DFT-r2SCAN run on monoclinic NaPbH (#11) finished: heat of formation = -0.12 eV per atom
DFT-PBEsol run on rhombohedral Ga2Al2BAs5 (#160) finished: heat of formation = -0.18 eV per atom
PET-MAD-S 1.6 (machine-learned potential) run on cubic Rb2SeI6 (#225) finished: heat of formation = -0.94 eV per atom
BLYP run on rhombohedral TiTa3Nb2N6 (#155) finished: heat of formation = -1.33 eV per atom
DFT-HSE06 run on rhombohedral MgSiF6 (#148) finished: heat of formation = -3.50 eV per atom
DFT-PBEsol run on orthorhombic Na3Sr3Zn3BiAs2 (#44) finished: heat of formation = -0.43 eV per atom
DFT-HSE06 run on rhombohedral Sn2C3Si3 (#160) finished: heat of formation = 1.24 eV per atom
DFT-PBEsol run on orthorhombic TaVIr2O8 (#71) finished: heat of formation = -1.75 eV per atom
r²SCAN+SOC run on tetragonal RhCu2Ga (#123) finished: heat of formation = -0.33 eV per atom
DFT-HSE06 run on rhombohedral CdGa4Bi4S (#160) finished: heat of formation = -0.17 eV per atom
DFT-HSE06 run on tetragonal Cd3IrAu2 (#123) finished: heat of formation = -0.07 eV per atom
PET-MAD-S 1.6+D3(BJ) (machine-learned potential) run on monoclinic K3CuAg2C6 (#12) finished: heat of formation = 0.29 eV per atom
DFT-r2SCAN run on Si4CGe3 (P-4m2) finished: heat of formation = 0.24 eV per atom
DFT (LDA) run on rhombohedral Sc3C2 (#167) finished: heat of formation = -0.50 eV per atom
MS0 run on orthorhombic KRb3Cl4F4 (#38) finished: heat of formation = -1.89 eV per atom
r²SCAN+rVV10 run on monoclinic Hf2PtSe2S2Te2 (#8) (remark: doubtful: it includes the strain energy of another functional's geometry) finished: heat of formation = -1.05 eV per atom
DFT-PBEsol run on orthorhombic BaScAgSe3 (#63) finished: heat of formation = -1.46 eV per atom
DFT-HSE06 run on rhombohedral BaTiP2 (#166) finished: heat of formation = -1.06 eV per atom
DFT-PBEsol run on monoclinic Be4SiC3N8 (#5) finished: heat of formation = -0.47 eV per atom
LAK run on rhombohedral Y2Ru3Ni (#166) (remark: doubtful: it includes the strain energy of another functional's geometry) finished: heat of formation = -0.33 eV per atom
DFT-r2SCAN run on monoclinic TaGaSeCl4 (#5) finished: heat of formation = -1.18 eV per atom
PET-OMAD-S (machine-learned potential) run on ScMg2Sb (P4/mmm) finished: heat of formation = -0.42 eV per atom
DFT-PBEsol run on tetragonal CdHgZn2Te4 (#111) finished: heat of formation = -0.32 eV per atom
SCAN run on Ti3Ge4Si2 (C222) (remark: doubtful: it includes the strain energy of another functional's geometry) finished: heat of formation = -0.47 eV per atom